As2SSe2 in R-3m, sheet, 2 layers
functional: HSE06+D3
electron affinity (EA): 4.36 eV

Rh3Zn2Al in Cmmm, orthorhombic
functional: PBEsol
remark: without LO-TO splitting
maximum zone-center phonon frequency (no LO-TO splitting): 330 1/cm

tetragonal KNbO3, Mo_Nb defect, 1 in 6
functional: HSE06
remark: doubtful: it includes the strain energy of another functional's geometry
substitutional energy: 3.84 eV

ScTiPd3Au4 in Cm, monoclinic
functional: r2SCAN+rVV10+SOC
remark: doubtful: it includes the strain energy of another functional's geometry
energy relative to the composition-weighted average of Sc2Pd3Au4 and Ti2Pd3Au4 in their C2/m forms: 2.491 meV per atom